Computed values

Within MS-B86bl, the V$_\text{Pd}^{0}$ defect in Mg$_3$Pd (#185) (24-atom cell) is found to have a density of states N(E) averaged over approximately E$_F$ ± 0.4 eV of 0.419 states/eV per atom.
Within DFT (PBEsol), a (110)-oriented RuCo$_2$Ni$_2$Al$_5$ surface (#99) (6.2 Å film) is found to have a surface energy per unit area of 2.12 J m⁻².